Within r2SCAN, SnCdLa₂O₆ in #146 is found to have a density of 6.97 g/cm³ and a cohesive energy of 5.60 eV/atom. BaZrSe3 in Pnma was studied in r²SCAN+rVV10, where its density equals 5.50 g/cm³, its energy above competing phases equals 27 meV/atom and its cohesive energy equals 5.20 eV/atom. FeTa₄Ge in #124 was studied in r2SCAN, where its density equals 14.45 g/cm³, its energy above competing phases equals 44 meV/atom, its cohesive energy equals 6.93 eV/atom and its states at Fermi level equals 0.57 per eV per atom. Within r2SCAN, fcc praseodymium in #225 is found to have a density of 6.40 g/cm³, an energy above competing phases of 12 meV/atom and a states at Fermi level of 1.48 per eV per atom. As measured, Pr (Fm-3m) has a density of 6.805 g/cm³ (β, fcc, calculated from cell dimensions). Within r2SCAN, ZnCsSb in #129 is found to have a density of 5.26 g/cm³, a cohesive energy of 2.02 eV/atom and a states at Fermi level of 0.148 per eV per atom. Within r2SCAN, R-niobia in #12 is found to have a density of 4.50 g/cm³, an energy above competing phases of 8 meV/atom and a cohesive energy of 6.75 eV/atom. In the lab, Nb2O5 (phase not stated) shows a density of 4.47 g/cm³ and a cohesive energy of 6.85 eV per atom (atomization enthalpy at 298 K, from measured heats, thermochemical cycle). Within PBE, Gd₂EuS₄ in #122 is found to have a density of 6.42 g/cm³, an energy above competing phases of -7 meV/atom and a cohesive energy of 5.21 eV/atom. Within PBE+U, Mn₂Mg₅O₈ in #71 is found to have a density of 3.81 g/cm³.